Calculated properties

When Co substituting for Cu in NaCuO (I4/mmm) (1 in 12) is calculated with PW91 (remark: doubtful), the total magnetic moment per cell is 2 μ_B.

We ran PBE+D3(BJ) on CuAuO₄F₂ (C2, no. 5) (remark: doubtful) and found that its average high-frequency dielectric constant is 7.962 and its orientationally averaged refractive index in the long-wavelength limit is 2.822.

When a 2D sheet of MoSSe (P-3m1, no. 164) (number of layers: 1) is calculated with revPBE (remark: doubtful), the electron affinity (EA) is 3.42 eV.

Measurements on MgO (Fm-3m) find a band gap of 7.8 eV (direct). We ran HSEsol on magnesium oxide (MgO) and found that its calculated width of the largest electronic gap close to E_F is 6.382 eV and its calculated occupied-unoccupied gap is 6.382 eV.

When the neutral Vac_{N} defect (site 5 of 6) in Ga₅InN₆ (Pm, no. 6) (relative to the pure elements, supercell of 24 atoms) is calculated with DFT (PBE), the formation enthalpy is 1.78 eV.

We ran DFT (PBE) on the neutral Oᵢ defect in WTiN (P3m1, no. 156) (27-atom simulation cell) and found that its density of states within about 0.4 eV of the Fermi energy is 0.463 states/eV per atom.

When a (1 0 0)-oriented orthorhombic tungsten phosphide surface (film thickness 11.4 Å) is calculated with DFT (PBEsol), the density of states within about 0.2 eV of the Fermi energy is 0.460 states/eV per atom.

When Al₄In₄P₄Sb₃As (R3m, no. 160) is calculated with DFT (PBE), the calculated density is 4.290 g cm⁻³, the mean nearest-neighbour distance is 2.492 Å, the cell parameter a is 8.540 Å, the c is 20.80 Å, the average distance between As and its 4 nearest neighbours is 2.586 Å and the average distance between Sb and its 4 nearest neighbours is 2.700 Å.

When the neutral Hᵢ defect in SnHfGe₂O₈ (C2, no. 5) (relative to the pure elements, supercell of 24 atoms) is calculated with DFT (PBEsol) (remark: doubtful: it relaxed to a cell whose proportions differ from the given one's by over 8%), the formation enthalpy is 1.52 eV.

When B2NP (P3m1) is calculated with PBEsol0, the calculated E_gap is 1.82 eV.

We ran revTPSS on WMoO4 (Cmmm) and found that its density of states within about 0.4 eV of the Fermi energy is 0.320 states/eV per atom.

We ran DFT (r2SCAN) on a 2D sheet of WSSe (P-3m1, no. 164) (number of layers: 2) and found that its electron effective mass is 0.58 m₀.

We ran optB86b-vdW on a 2D sheet of tantalum diselenide (TaSe₂) (P6₃/mmc, no. 194) (number of layers: 1) and found that its cleavage energy E_cl is 0.43 J/m^2.

When SrCu2O3 (Cmmm) is calculated with SevenNet-0 (machine-learned potential), the ΔE_f is -1.36 eV/atom.

We ran PBEsol+D3 on the neutral Vac_{Zn} defect (site 1 of 4) in Zn₄CdMgO₆ (P3m1, no. 156) (36-atom simulation cell) (remark: doubtful: the moment doesn't fit the electron count, so bands are partly filled on this k-mesh) and found that its total magnetic moment per cell is 1.794 μ_B and its max. atomic spin moment m_s is 0.348 μ_B.

When a (11-20)-oriented YLiS₂ surface (R-3m, no. 166) (film thickness 3.9 Å) is calculated with DFT (PBEsol), the mean nearest-neighbour distance is 2.413 Å, the slab thickness between the outermost nuclei is 2.081 Å and the separation of the closest pair of atoms is 2.372 Å.